First-principles data

LDA on r2SCAN+rVV10 geometries run on a free-standing (101) film of 5 cation layers cut from tetragonal (P42/nmc) HfO2, indexed on a 3.6 × 3.6 × 5.2 Å cell, with 6 H2O taken up on each face per 45 Å² cell (remark: not checked against measurements) finished: excess energy over the bulk monoclinic (P21/c) polymorph and free H2O molecules at 0 K = -296.4 meV per cation, total energy of the corresponding bulk phase relative to the bulk m-phase (P21/c) = 114.6 meV per cation